First-principles data

crystal & system & method & remark & k$_{stretch}$(C–Ge) for the nearest Ge [eV/Å²] & bond-stretching force constant between carbon and each of its 2nd to 3rd closest germanium atoms [eV/Å²] \\
\hline
α-Ge & $\mathrm{C_{i}}$ center, charge +1, 1 unpaired electron & PBEsol & rough, as its electronic state depends on the k-points; the host's gap nearly or wholly closes in this functional; the force constants are rough; sensitive to a small gap between the defect's levels & 16.5 & 11.2 \\